Calculated properties

trigonal Ga4TeSeS2 in No. 156 ((1,1) superlattice) was studied in DFT (LDA) (remark: doubtful: it includes the strain energy of another functional's geometry), where its formation energy equals -0.5 eV/atom.
Within DFT (r2SCAN), orthorhombic ordered ZrIn0.5Al0.5 in No. 65 is found to have a formation energy of -0.4 eV/atom.